Computed values

r2SCAN + defect scattering theory predicts that an O–vacancy defect pair (O_i–V_Al) in monoclinic Al8Mo3 (C2/m, #12) (Al(4i) vacancy, first neighbor Al at 2.68 Å, β = 101°) (remark: not checked against measurements; only the initial slope, as a whole at.% may add far less; may not be converged with the cell's size) has a direction-averaged residual resistivity per atomic percent in the dilute limit of 2270 μΩ cm per at.%, a specific residual resistivity along the a axis (dilute limit) of 1410 μΩ cm per at.%, a b-axis residual resistivity per atomic percent in the dilute limit of 3740 μΩ cm per at.% and a c-axis residual resistivity per atomic percent in the dilute limit of 1830 μΩ cm per at.%.
HSE06-D3(BJ)//r2SCAN+rVV10 with a ωB97M-V cluster correction gives the reaction O-H* + SiF4 → O-SiF3* + HF (first ligand exchange) on α-cristobalite SiO2(101) with 4.9 single silanols per nm² (1.63 nm² cell) (remark: r2SCAN+rVV10 missed its lab check on barriers) an energy barrier relative to the adsorbed reactants of 0.88 eV, a relative energy of the TS (separated reactants = 0) of 0.54 eV, a reverse activation barrier E_a,r with respect to the adsorbed products of 0.88 eV and an effective barrier with desorption included (largest climb from any state to a later one along the reaction path) of 0.88 eV.
DFT-HSE06 predicts that a threefold-coordinated C adatom in a hollow site, bonded to three Si and carrying a dangling bond, near SiO2 on the polar faces of 4H-SiC (model 3) (0.5 Å into the amorphous SiO2 from interface 1, the Si face, (0001), of 4H-SiC against SiO2, total charge 0, reaction: C• + H2 → C-H + H) (remark: one path at one site in one model; the reactants have a lower arrangement; this method missed its lab check) has an energy of the initial state with respect to the neutral dangling bond plus free H2 of 0.41 eV.
DFT-PBEsol gives a single H adatom on monolayer 1T-ZrS2 (remark: not checked against measurements) an adsorption energy referenced to the isolated gas-phase atom (negative if bound) of -1.824 eV.